First-principles data

[DFT-r2SCAN] Hf₂IrMo (Fm3̄m, No. 225): shortest Hf–Ir distance = 2.83 Å, shortest Hf–Mo distance = 2.83 Å